{"compound": "gaseous CH2F2", "system": "name: difluoromethane", "method": "ωB97M-V//ωB97X-D3(BJ)", "F 2p character of the orbital vacated on vertical ionization [%]": 57, "H 1s character of the orbital vacated on vertical ionization [%]": 25, "C 2p character of the orbital vacated on vertical ionization [%]": 15, "root-mean-square radius of the orbital emptied on vertical ionisation [Å]": 1.4}
{"compound": "gaseous ZrF4(CO)", "system": "name: carbonyltetrafluorozirconium", "method": "ωB97M-V//ωB97X-D3(BJ)", "F 2p character of the orbital vacated on vertical ionization [%]": 70, "C 2s character of the orbital vacated on vertical ionization [%]": 17, "C 2p character of the orbital vacated on vertical ionization [%]": 8, "root-mean-square radius of the orbital emptied on vertical ionisation [Å]": 2.0}